crystal  system  functional  remark  result
adsorbate-free NiAl(110)  etch step NF3(g) → F (on 1 Al) + 2 F (each on 2 Al) + N (on 2 Al and 2 Ni) (NF3 breaking its N-F bond), periodic surface cell, 0.92 nm² in area  transition-state theory on rev-vdW-DF2//r2SCAN+rVV10  not checked against measurements  base-10 logarithm of the forward rate per unoccupied site in s⁻¹, from the gas at 1 Torr, 25 °C 0.1; base-10 logarithm of the forward rate per unoccupied site in s⁻¹, from the gas at 1 Torr, 250 °C 1.0; base-10 logarithm of the forward rate per unoccupied site in s⁻¹, from the gas at 1 Torr, 600 °C 1.7; common logarithm of the elementary-step rate constant in s⁻¹ at 25 °C, referenced to the adsorbed state 8.8
α-quartz SiO2(0001) with 9.7 Q2 silanols (OH groups) per nm²  etch step (*O)SiF3 + H2O(g) → *OH + SiF3(OH)(g) (H2O breaking the last Si-O back bond; once the site has reacted with 1 HF), periodic surface cell, 1.44 nm² in area  transition-state theory on ωB97M-V//r2SCAN+rVV10  r2SCAN+rVV10 missed its lab check on barriers  base-10 logarithm of the forward rate per unoccupied site in s⁻¹, from the gas at 1 Torr, 25 °C -14.4; base-10 logarithm of the forward rate per unoccupied site in s⁻¹, from the gas at 1 Torr, 250 °C -7.8; base-10 logarithm of the forward rate per unoccupied site in s⁻¹, from the gas at 1 Torr, 600 °C -4.2; common logarithm of the elementary-step rate constant in s⁻¹ at 25 °C, referenced to the adsorbed state -8.1; common logarithm of the elementary-step rate constant in s⁻¹ at 250 °C, referenced to the adsorbed state 0.9; common logarithm of the elementary-step rate constant in s⁻¹ at 600 °C, referenced to the adsorbed state 5.8
stepped Si(001)-(2×1) with nonrebonded SB steps, H-terminated except at the reaction site  reaction SiH3Cl(g) → SiH2Cl* + H* (dissociative adsorption) at two neighbouring atoms of a step's edge (bare Si and bare Si), slab model with a 4.73 nm² lateral cell  transition-state theory on RPBE//r2SCAN+rVV10  r2SCAN+rVV10 missed its lab check on barriers; a spin crossing wasn't calculated; its electronic state is in doubt  log10 of the rate in s⁻¹ per unoccupied site for gas-phase reactant at 1 Torr crossing the barrier at 400 °C -0.7; log10 of the rate in s⁻¹ per unoccupied site for gas-phase reactant at 1 Torr crossing the barrier at 600 °C 0.2; log10 of the rate in s⁻¹ per unoccupied site for gas-phase reactant at 1 Torr crossing the barrier at 800 °C 0.7; log10 of the rate in s⁻¹ per unoccupied site for gas-phase reactant at 1 Torr crossing the barrier at 1000 °C 1.2
GaAs(110) surface with every top-layer Ga capped by one OH and every top-layer As capped by one H  reaction O-H* + MoO2Cl2 → O-MoO2Cl* + HCl (first ligand exchange), slab model with a 1.35 nm² lateral cell  transition-state theory on ωB97M-V//r2SCAN+rVV10  r2SCAN+rVV10 missed its lab check on barriers; the products lie above the transition state  log10 of the rate in s⁻¹ per unoccupied site for gas-phase reactant at 1 Torr crossing the barrier at 400 °C 3.8; log k (base 10, s⁻¹) referenced to the adsorbed state, T = 100 °C 5.6; log k (base 10, s⁻¹) referenced to the adsorbed state, T = 200 °C 7.1; log k (base 10, s⁻¹) referenced to the adsorbed state, T = 300 °C 8.2; log k (base 10, s⁻¹) referenced to the adsorbed state, T = 400 °C 8.9
H-covered Si0.5Ge0.5(100) surface (2×1, 1 H on each dimer atom)  etch step (*Ge)2Si(OH)2 + H2O(g) → (*Ge)Si(OH)3 + *GeH (H2O breaking the Si-Ge back bond; once the site has reacted with 1 H2O), Si center, neighbors before reaction O (1.64 Å), O (1.65 Å), Ge (2.38 Å) and Ge (2.39 Å), scission of the 2.38 Å bond, 1.22 nm² cell  transition-state theory on rev-vdW-DF2//r2SCAN+rVV10  r2SCAN+rVV10 missed its lab check on barriers; one random arrangement of the alloy  log10 of the forward rate per vacant site (s⁻¹) from the gas at a reactant partial pressure of 1 Torr and 25 °C -9.2; log10 of the forward rate per vacant site (s⁻¹) from the gas at a reactant partial pressure of 1 Torr and 250 °C -4.6; log10 of the forward rate per vacant site (s⁻¹) from the gas at a reactant partial pressure of 1 Torr and 600 °C -2.0; decadic logarithm of the barrier-crossing rate constant in s⁻¹ from the adsorbed state at 25 °C -5.8; decadic logarithm of the barrier-crossing rate constant in s⁻¹ from the adsorbed state at 250 °C 1.8; decadic logarithm of the barrier-crossing rate constant in s⁻¹ from the adsorbed state at 600 °C 5.8
hydrogen-terminated Ge(110) surface  reaction Si3H8(g) + H* → Si2H5* + SiH4(g) (exchange with a surface group; the molecule's Si atom gives one of its own H atoms to the leaving group, and takes the surface's) at a surface Ge atom, slab model with a 1.36 nm² lateral cell  transition-state theory on r2SCAN+rVV10  not checked against measurements  log10 of the rate in s⁻¹ per unoccupied site for gas-phase reactant at 1 Torr crossing the barrier at 300 °C -11.8; log10 of the rate in s⁻¹ per unoccupied site for gas-phase reactant at 1 Torr crossing the barrier at 400 °C -9.9; log10 of the rate in s⁻¹ per unoccupied site for gas-phase reactant at 1 Torr crossing the barrier at 500 °C -8.4; log k (base 10, s⁻¹) referenced to the adsorbed state, T = 300 °C -3.1; log k (base 10, s⁻¹) referenced to the adsorbed state, T = 400 °C -0.9; log k (base 10, s⁻¹) referenced to the adsorbed state, T = 500 °C 0.8
monolayer MoS2, with one top S in 16 missing  etch step SF6(g) → F (on 3 Mo) + SF5 (near the surface, with no covalent bond to it), where the SF5 is held as an anion (SF6 breaking its S-F bond), simulation box with 1.40 nm² in-plane area  transition-state theory on rev-vdW-DF2//r2SCAN+rVV10  not checked against measurements  log10 of the forward rate per vacant site (s⁻¹) from the gas at a reactant partial pressure of 1 Torr and 25 °C -1.0; log10 of the forward rate per vacant site (s⁻¹) from the gas at a reactant partial pressure of 1 Torr and 250 °C 0.9; log10 of the forward rate per vacant site (s⁻¹) from the gas at a reactant partial pressure of 1 Torr and 600 °C 2.2; decadic logarithm of the barrier-crossing rate constant in s⁻¹ from the adsorbed state at 25 °C 5.3; decadic logarithm of the barrier-crossing rate constant in s⁻¹ from the adsorbed state at 250 °C 8.7; decadic logarithm of the barrier-crossing rate constant in s⁻¹ from the adsorbed state at 600 °C 10.6
a-InGaZnO4 with 6.9 OH/nm²  reaction O-Si(SiCl3)Cl2* + H2O → O-Si(SiCl3)Cl(OH)* + HCl (co-reactant's ligand exchange; following O-H* + Si2Cl6 → O-Si(SiCl3)Cl2* + HCl; the grafted Si is bonded to one O of the surface; SiCl3 = trichlorosilyl), slab model with a 1.16 nm² lateral cell  transition-state theory on ωB97M-V//r2SCAN+rVV10  r2SCAN+rVV10 missed its lab check on barriers; one patch of a glass that a learned potential made  log10 of the rate in s⁻¹ per unoccupied site for gas-phase reactant at 1 Torr crossing the barrier at 100 °C 1.4; log10 of the rate in s⁻¹ per unoccupied site for gas-phase reactant at 1 Torr crossing the barrier at 200 °C 1.5; log10 of the rate in s⁻¹ per unoccupied site for gas-phase reactant at 1 Torr crossing the barrier at 300 °C 1.6; log10 of the rate in s⁻¹ per unoccupied site for gas-phase reactant at 1 Torr crossing the barrier at 400 °C 1.7; base-10 logarithm of the rate constant (s⁻¹) at 100 °C, with an intermediate as the initial state 2.0; base-10 logarithm of the rate constant (s⁻¹) at 200 °C, with an intermediate as the initial state 4.4